Computed values

PBEsol on r²SCAN geometries run on RuAl [Pm-3m], dissolved Nb, rich limits set by the pure elements or spontaneous vacancies, ignoring other compounds (remark: the same calculation in r2SCAN missed its lab check; this route is in doubt) finished: equilibrium activation energy of diffusion by Ru vacancies, from its most stable site (Ru-rich) = 6.12 eV, equilibrium activation energy of diffusion by Al vacancies, from its most stable site (Ru-rich) = 6.28 eV, equilibrium activation energy of diffusion by Ru vacancies, from its most stable site (Al-rich) = 2.76 eV, equilibrium activation energy of diffusion by Al vacancies, from its most stable site (Al-rich) = 7.93 eV
PBEsol on r²SCAN geometries run on Al₃Ru₂ [I4/mmm, tetragonal], Y solute, rich limits set by the pure elements or spontaneous vacancies, ignoring other compounds (remark: the same calculation in r2SCAN missed its lab check; this route is in doubt) finished: equilibrium activation energy of diffusion by Ru vacancies, from its most stable site (Ru-rich) = 7.10 eV, equilibrium activation energy of diffusion by Al vacancies, from its most stable site (Ru-rich) = 3.29 eV, equilibrium activation energy of diffusion by Ru vacancies, from its most stable site (Al-rich) = 3.20 eV, equilibrium activation energy of diffusion by Al vacancies, from its most stable site (Al-rich) = 4.98 eV